HSE06 gives a tungsten atom occupying a zirconium site (W_{Zr}) in amorphous Zr0.1818Al0.1818O0.6364 (mean over sites) (remark: this method missed its lab check; a learned potential made the glass) a vertical level above valence band (charge +2 to +1) of 4.01 eV, a vertical level below conduction band (charge +2 to +1) of 1.26 eV, a vertical level above valence band (charge +1 to +2) of 1.68 eV, a vertical level below conduction band (charge +1 to +2) of 3.59 eV, a vertical level above valence band (charge +1 to 0) of 4.84 eV and a vertical level below conduction band (charge +1 to 0) of 0.43 eV.
r2SCAN+rVV10 predicts that amorphous Ge5Se16Te79 (remark: a learned potential made the glass; its conductivities tend to be high) has a Cahill-Pohl minimum thermal conductivity at 300 K of 0.22 W/(m K), a Cahill-Pohl minimum thermal conductivity at high temperature of 0.22 W/(m K), a longitudinal speed of sound of 2.08 km/s and a transverse speed of sound of 1.09 km/s.